| formula | theory | n type limit below conduction band [eV] |
|---|---|---|
| orpiment (arsenic trisulfide) | r2SCAN+rVV10 with HSE06 band edges | 0.35 |